DFT results

formula & symmetry & case & functional & remark & result \\
\hline
zinc-blende InP & F-43m & interstitial Sn, in the lowest form on its migration path & HSE & a rival form or path lies close; the same calculation in r2SCAN missed its lab check & relaxation volume ΔV_rel of the 0 charge state 35.4 Å3 \\
monoclinic HfO2 & P21/c & Al on Hf's site next to Nb on Hf's site, in its lowest form at each charge & HSE & not checked against measurements & relaxation volume in charge state -1 with the Fermi level at the valence band maximum -6.0 Å3; relaxation volume ΔV_rel of the -1 charge state, Fermi energy at the conduction band edge -6.0 Å3 \\
monoclinic ZrO2 & P21/c & N atom occupying an O lattice site next to a Sr atom occupying a Zr lattice site, most stable geometry for each charge state & r²SCAN & not checked against measurements & relaxation volume in charge state +2 with the Fermi level at the valence band maximum 16.6 Å3; relaxation volume ΔV_rel of the +2 charge state, Fermi energy at the conduction band edge 16.8 Å3 \\
B1 MgO & - & Sc atom occupying a Mg lattice site next to a Ti atom occupying a Mg lattice site, most stable geometry for each charge state & r²SCAN & not checked against measurements & relaxation volume ΔV_rel of the 0 charge state 8.5 Å3 \\
cubic TiN & Fm-3m & C interstitial defect, secondary low-energy C kick-out site at N, 1-fold N coordination, off-site N relaxation, 0.44 Å from nearest ideal N site & r²SCAN & rough, from a coarse k-mesh & relaxation volume 13.0 Å3 \\
cubic Y2O3 & Ia-3 & Ca on Y's site next to Ge on Y's site, in its lowest form at each charge & HSE & not checked against measurements & relaxation volume ΔV_rel of the 0 charge state -7.1 Å3; biaxial strain coefficient of the defect formation energy ((001) plane, tensile positive), lowest value over all orientations, charge state 0 19 meV/%; biaxial strain coefficient of the defect formation energy ((001) plane, tensile positive), highest value over all orientations, charge state 0 99 meV/%; rate of change of the formation energy with uniaxial-stress tensile strain along [110], q = 0, lowest value over orientations -13 meV/%; strain derivative of the defect formation energy for uniaxial stress along [110] (tensile strain positive), charge state 0, maximum over defect orientations 42 meV/% \\
3C-SiC & F-43m & Al atom occupying a Si lattice site next to a H interstitial defect, most stable geometry for each charge state & r²SCAN & not checked against measurements & relaxation volume ΔV_rel of the 0 charge state 6.1 Å3; biaxial strain coefficient of the defect formation energy ((001) plane, tensile positive), lowest value over all orientations, charge state 0 -134 meV/%; biaxial strain coefficient of the defect formation energy ((001) plane, tensile positive), highest value over all orientations, charge state 0 -81 meV/%; rate of change of the formation energy with uniaxial-stress tensile strain along [110], q = 0, lowest value over orientations -91 meV/%; strain derivative of the defect formation energy for uniaxial stress along [110] (tensile strain positive), charge state 0, maximum over defect orientations -21 meV/% \\
HfB2 & P6/mmm & interstitial F, most stable site, F next to 3 Hf and 8 B & r²SCAN & rough, from a coarse k-mesh & relaxation volume 12.4 Å3 \\
α-Al2O3 & R-3c & C atom occupying an O lattice site next to a Mg atom occupying an Al lattice site, most stable geometry for each charge state & DD-r²SCAN & not checked against measurements & relaxation volume in charge state +1 with the Fermi level at the valence band maximum 8.1 Å3; relaxation volume ΔV_rel of the +1 charge state, Fermi energy at the conduction band edge 16.1 Å3; biaxial strain coefficient of the formation energy ((001) plane, tensile strain positive) in charge state +1, Fermi energy at the valence-band maximum -229 meV/%; lowest slope of formation energy vs. tensile strain among defect orientations, uniaxial stress along [100], charge +1, Fermi level at the valence band maximum -187 meV/%; max. dE_f/dε over orientations (uniaxial stress ∥ [100], tensile ε > 0, q = +1, EF = E_VBM) -27 meV/% \\
wurtzite GaN & P63mc & Mn on Ga's site next to a vacancy of N, in its lowest form at each charge & HSE & not checked against measurements & relaxation volume in charge state +1 with the Fermi level at the valence band maximum -0.7 Å3; relaxation volume ΔV_rel of the +1 charge state, Fermi energy at the conduction band edge 5.4 Å3; biaxial strain coefficient of the formation energy ((001) plane, tensile strain positive) in charge state +1, Fermi energy at the valence-band maximum -85 meV/%; lowest slope of formation energy vs. tensile strain among defect orientations, uniaxial stress along [100], charge +1, Fermi level at the valence band maximum -36 meV/%; max. dE_f/dε over orientations (uniaxial stress ∥ [100], tensile ε > 0, q = +1, EF = E_VBM) -25 meV/% \\
CuAu-I ordered InGaAs2 & P-4m2 & Re on Ga's site, an ordered alloy, in its lowest form at each charge & DD-r²SCAN & not checked against measurements & relaxation volume in charge state +1 with the Fermi level at the valence band maximum 0.8 Å3; relaxation volume ΔV_rel of the +1 charge state, Fermi energy at the conduction band edge 16.8 Å3; biaxial strain coefficient of the formation energy ((001) plane, tensile strain positive) in charge state +1, Fermi energy at the valence-band maximum -34 meV/%; sensitivity of the formation energy to tensile strain along [100] of the tetragonal unit cell with transverse directions stress-free, charge state +1, EF = VBM -17 meV/% \\
C & Fd-3m & Pt on C's site, in its lowest form at each charge & DD-r²SCAN & the spin is unsure & relaxation volume ΔV_rel of the 0 charge state 14.4 Å3; biaxial strain coefficient of the defect formation energy ((001) plane, tensile positive), lowest value over all orientations, charge state 0 -906 meV/%; biaxial strain coefficient of the defect formation energy ((001) plane, tensile positive), highest value over all orientations, charge state 0 -675 meV/%; rate of change of the formation energy with uniaxial-stress tensile strain along [110], q = 0, lowest value over orientations -628 meV/%; strain derivative of the defect formation energy for uniaxial stress along [110] (tensile strain positive), charge state 0, maximum over defect orientations -268 meV/% \\